DFT-PBEsol run on Al2 Ga1 Ni2 [P3m1, No. 156], (11-20) facet, 4.0 Å film finished: surface energy σ = 1.8 J/m^2
DFT-PBEsol run on P1 Ti1 [P63/mmc, No. 194], (11-20) facet, 6.9 Å film finished: surface energy σ = 1.9 J/m^2
DFT-PBEsol run on Fe1 Mo2 [P-3m1, No. 164], (11-20) facet, 8.7 Å film finished: surface energy σ = 2.9 J/m^2
DFT (r2SCAN) run on L10 NiFe, (1 1 0) facet, 3.5 Å film (remark: doubtful: it includes the strain energy of another functional's geometry) finished: surface energy σ = 2.5 J/m^2
SevenNet-0 (machine-learned potential) run on Cr1 N5 Ti2 Zr2 [Immm, No. 71], (0 1 0) facet, 6.5 Å film finished: surface energy σ = 1.3 J/m^2
PET-MAD-S 1.6 (machine-learned potential) run on Al4 Cu1 Pt1 [P4/mmm, No. 123], (1 0 1) facet, 6.7 Å film finished: surface energy σ = 1.3 J/m^2
DFT-PBEsol run on ordered Sb2Se0.5Te2.5 [Cm, No. 8], (0 1 0) facet, 6.3 Å film finished: surface energy σ = 0.4 J/m^2
DFT-PBE run on Pt, (1 1 1) facet, 11.4 Å film (remark: doubtful: it includes the strain energy of another functional's geometry) finished: surface energy σ = 1.5 J/m^2; vs experiment: Pt (Fm-3m): mean surface energy 2.28 J/m² (at the melting point)
MS2 run on Ag1 Cl2 Li1 [P4/mmm, No. 123], (1 1 0) facet, 5.3 Å film (remark: doubtful: it includes the strain energy of another functional's geometry) finished: surface energy σ = 0.1 J/m^2
DFT-PBE run on Bi1 Li5 [R32, No. 155], (10-10) facet, 7.6 Å film finished: surface energy σ = 0.4 J/m^2
DFT-PBEsol run on C1 N2 Nb2 Ti1 [Imm2, No. 44], (0 1 0) facet, 6.5 Å film finished: surface energy σ = 1.6 J/m^2
PET-OMat-S (machine-learned potential) run on C1 N1 Ti4 [I-4m2, No. 119], (1 0 0) facet, 8.3 Å film finished: surface energy σ = 1.8 J/m^2
DFT-PBEsol run on ordered AlSb0.5P0.5 [R3m, No. 160], (11-20) facet, 8.2 Å film finished: surface energy σ = 0.6 J/m^2
PET-OMat-S+D3(BJ) (machine-learned potential) run on InAl3As4 [Cm], (010) surface, 8.2 Å film finished: surface energy σ = 0.9 J/m^2
DFT-PBE run on monoclinic Ga2O3, (1 0 0) facet, 6.0 Å film (remark: doubtful: it includes the strain energy of another functional's geometry) finished: surface energy σ = 0.4 J/m^2
DFT-PBE run on Cr1 Fe1 Te2 [P-3m1, No. 164], (10-10) facet, 13.9 Å film (remark: doubtful: it includes the strain energy of another functional's geometry) finished: surface energy σ = 0.6 J/m^2
r2SCAN+rVV10 run on CaAg [Cmcm], (001) surface, 7.0 Å film (remark: doubtful: it includes the strain energy of another functional's geometry) finished: surface energy σ = 0.8 J/m^2
WC run on Al1 Cd1 Cu1 Mn1 [P4mm, No. 99], (1 1 0) facet, 8.0 Å film (remark: doubtful: it includes the strain energy of another functional's geometry) finished: surface energy σ = 1.4 J/m^2
DFT (LDA) run on ordered AlP0.5As0.5 [R3m, No. 160], (11-20) facet, 9.9 Å film (remark: doubtful: it includes the strain energy of another functional's geometry) finished: surface energy σ = 1.0 J/m^2
PET-OMat-S (machine-learned potential) run on greenockite (CdS), (11-20) facet, 4.1 Å film finished: surface energy σ = 0.3 J/m^2
PET-MAD-S 1.6 (machine-learned potential) run on CuAl [R-3m], (11-20) surface, 6.9 Å film finished: surface energy σ = 1.4 J/m^2
DFT-PBEsol run on Pd1 Pt3 [Pm-3m, No. 221], (1 1 1) facet, 4.6 Å film (remark: doubtful: it includes the strain energy of another functional's geometry) finished: surface energy σ = 2.0 J/m^2
PET-MAD-S 1.6 (machine-learned potential) run on Zr3CN2 [Immm], (010) surface, 6.9 Å film finished: surface energy σ = 1.7 J/m^2
DFT (r2SCAN) run on TaGe2 [P6222], (0001) surface, 13.6 Å film (remark: doubtful: it includes the strain energy of another functional's geometry) finished: surface energy σ = 1.9 J/m^2